Simulation summary

Calculations on interstitial O in a stack of monoclinic HfO2(010) between TiN(001) electrodes with 7.5 more O per nm² (8.1 Å from the electrode's outer plane at interface 1, in the monoclinic HfO2, 9.4×10¹³ per cm²) with LAK (remark: one site in one model) yield a charge state at the electrode's Fermi level of -2 e, a number of Bader electrons that the electrode gains from the defect of -0.69 and a Bader charge of the O atom of -1.34 e. With HSE06, we obtain for C substituting for O in a Mo(110)/monoclinic HfO2(010)/Mo(110) stack (in m-HfO2, 9.8 Å from the outermost atomic plane of the electrode at interface 1, coordinated by 3 Hf, 9.4×10¹³ cm⁻²) (remark: one site in one model) a charge state at the electrode's Fermi level of -2 e, a number of Bader electrons that the electrode gains from the defect of -0.55, a length of the C atom's shortest bond, to Hf of 2.010 Å and a Bader charge of the C atom of -1.85 e. With HSE06, we obtain for Ti replacing Hf in the Ti3AlC(001)/m-HfO2(001)/Ti3AlC(001) MIM stack (in m-HfO2, 8.4 Å from the outermost atomic plane of the electrode at interface 2, coordinated by 7 O, 7.5×10¹³ cm⁻²) (remark: one site in one model; includes a false magnetism of the electrode) a charge state at the electrode's Fermi level of -1 e, a number of Bader electrons that the electrode gains from the defect of -0.21, a length of the Ti atom's shortest bond, to O of 2.010 Å and a Bader charge of the Ti atom of 2.10 e. With LAK, we obtain for H on O's site in a stack of amorphous Al2O3 between TiN(001) electrodes with 5.2 more O per nm² (8.8 Å from the electrode's outer plane at interface 1, in the amorphous Al2O3, at a site bonded to 3 Al, 8.6×10¹³ per cm²) (remark: one site in one model; includes another atom's leaving its site) a charge state at the electrode's Fermi level of 1 e, a number of Bader electrons that the electrode gains from the defect of 0.36 and a Bader charge of the H atom of -0.82 e.